DFT results

reaction Hf(MeCp)(NH2)* → Hf(NH2)* + (MeCp)* on Hf/N-terminated HfN(100) by rev-vdW-DF2 -> transition-state Hf–C bond length for the bond being broken 2.62 Å, TS imaginary mode frequency with a frozen slab (absolute value) 70 cm^-1, net Bader charge of the adsorbate at the transition state -0.40 e, ZPVE correction to the forward barrier height -0.08 eV
reaction Hf(CH3)Cp2* → Hf(CH3)(Cp)* + (Cp)* on Si-terminated HfSi(210) (axes b < c < a) by rev-vdW-DF2 -> transition-state Hf–C bond length for the bond being broken 2.92 Å, TS imaginary mode frequency with a frozen slab (absolute value) 69 cm^-1, net Bader charge of the adsorbate at the transition state -0.15 e, ZPVE correction to the forward barrier height -0.01 eV